monoclinic HfO2 (space group P21/c), Sn on Hf's site next to W on Hf's site, charge -1, spin 1/2, about C1 symmetry, nucleus: O with 1 W at 2.12 Å, 2 Hf at 2.14 to 2.21 Å and 1 Sn at 2.38 Å, 2.12 Å from the atom with the most spin by r2SCAN on HSE06 geometries (remark: this charge is never the stable one; may be spin-contaminated) -> quadrupolar coupling constant χ of oxygen-17 -1.60 MHz, integrated spin magnetization in the atom's Voronoi volume -0.019 electrons
α-Al2O3 (space group R-3c), La on Al's site next to Zr on Al's site, charge 0, spin 1/2, about C3 symmetry, nucleus: O with 2 Al at 1.83 Å, 1 Zr at 2.13 Å and 1 La at 2.48 Å, 2.13 Å from the atom with the most spin, mean of 3 alike by r2SCAN on HSE06 geometries -> quadrupolar coupling constant χ of oxygen-17 -3.53 MHz, integrated spin magnetization in the atom's Voronoi volume 0.044 electrons
monoclinic ZrO2 (space group P21/c), Hf on Zr's site next to Nb on Zr's site, charge -1, spin 1, about C1 symmetry, nucleus: O with 2 Zr at 2.01 to 2.09 Å and 1 Nb at 2.14 Å, 2.14 Å from the atom with the most spin by r2SCAN on HSE06 geometries -> quadrupolar coupling constant χ of oxygen-17 -1.34 MHz, integrated spin magnetization in the atom's Voronoi volume 0.068 electrons
hafnium(IV) silicate (space group No. 141), point defect V_Si, charge +2, spin 2, about Cs symmetry, nucleus: O with 1 Si at 1.65 Å and 2 Hf at 2.15 to 2.25 Å, 2.59 Å from the atom with the most spin by r2SCAN on HSE06 geometries (remark: a lower, rearranged state exists; the state is in doubt) -> quadrupolar coupling constant χ of oxygen-17 -2.27 MHz, integrated spin magnetization in the atom's Voronoi volume 0.239 electrons
bixbyite diindium trioxide (space group No. 206), Ga_In-N_O, charge +2, spin 1/2, on the In site with 6 O at a mean 2.19 Å, about C1 symmetry, nucleus: O with 1 N at 1.36 Å and 2 In at 2.26 to 2.34 Å, 1.36 Å from the atom with the most spin by r2SCAN on HSE06 geometries -> quadrupolar coupling constant χ of oxygen-17 -11.3 MHz, integrated spin magnetization in the atom's Voronoi volume 0.212 electrons
anatase titanium(IV) oxide (space group No. 141), Al_Ti-F_O, charge +1, spin 1/2, about C1 symmetry, nucleus: O with 1 Al at 1.84 Å and 2 Ti at 1.90 to 1.98 Å, 2.65 Å from the atom with the most spin by r2SCAN on HSE06 geometries (remark: a lower, rearranged state exists) -> quadrupolar coupling constant χ of oxygen-17 -0.99 MHz, integrated spin magnetization in the atom's Voronoi volume 0.054 electrons
MgO (space group Fm-3m), Au on Mg's site, charge +2, spin 1/2, about D4h symmetry, nucleus: O with 5 Mg at 2.08 to 2.13 Å and 1 Au at 2.21 Å, 2.21 Å from the atom with the most spin, mean of 2 alike by r2SCAN on HSE06 geometries -> quadrupolar coupling constant χ of oxygen-17 -5.00 MHz, integrated spin magnetization in the atom's Voronoi volume 0.232 electrons
HfZrO4 (space group Pc), Al on Hf's site next to W on Hf's site, polar orthorhombic phase, Hf and Zr in alternate (001) planes, charge 0, spin 1/2, about C1 symmetry, nucleus: O with 1 Al at 2.07 Å, 2 Zr at 2.16 to 2.35 Å and 1 W at 2.23 Å, 2.23 Å from the atom with the most spin by r2SCAN on HSE06 geometries -> quadrupolar coupling constant χ of oxygen-17 -1.28 MHz, integrated spin magnetization in the atom's Voronoi volume 0.031 electrons
wurtzite ZnO (space group P63mc), Ag on Zn's site next to Mg on Zn's site, charge 0, spin 1/2, about C1 symmetry, nucleus: O with 3 Zn at 1.94 to 1.99 Å and 1 Ag at 2.08 Å, 2.08 Å from the atom with the most spin by r2SCAN on HSE06 geometries -> quadrupolar coupling constant χ of oxygen-17 -1.95 MHz, integrated spin magnetization in the atom's Voronoi volume 0.154 electrons
hexagonal lanthanum sesquioxide (space group No. 164), N_O-V_La, charge -3, spin 1/2, on the O site with 6 La at a mean 2.73 Å, about C1 symmetry, nucleus: O with 4 La at 2.35 to 2.46 Å, 4.32 Å from the atom with the most spin by r2SCAN on HSE06 geometries -> quadrupolar coupling constant χ of oxygen-17 -0.51 MHz, integrated spin magnetization in the atom's Voronoi volume 0.004 electrons
rutile SnO2 (space group P42/mnm), Rh on Sn's site, charge +1, spin 1, about D2h symmetry, nucleus: O with 1 Rh at 1.95 Å and 2 Sn at 2.14 Å, 1.95 Å from the atom with the most spin, mean of 2 alike by PBEsol on HSE06 geometries (remark: the sign means little, as η is near 1) -> quadrupolar coupling constant χ of oxygen-17 5.62 MHz
zirconium(IV) silicate (space group No. 141), point defect La_Zr, charge +1, spin 1, about C1 symmetry, nucleus: O with 1 Si at 1.66 Å and 2 Zr at 2.20 to 2.30 Å, 2.26 Å from the atom with the most spin by r2SCAN on HSE06 geometries (remark: the defect's images may have set the spin's place; the sign means little, as η is near 1) -> quadrupolar coupling constant χ of oxygen-17 3.82 MHz